Cu2AuTaSe4 (P-42m); r2SCAN; crystal density: 7.00 g/cm³; decomposition energy ΔEd (compound minus competing phases): 13 meV per atom; energy of cohesion: 4.19 eV per atom
LiBaPO4 (P31c); r2SCAN; static relative permittivity: 8.5
SnZrTl2S4 (No. 15); HSE06; calculated energy band gap: 1.34 eV
BeLa2N2 (No. 139); linear response in PBEsol; dimensionless e-ph coupling constant: 0.84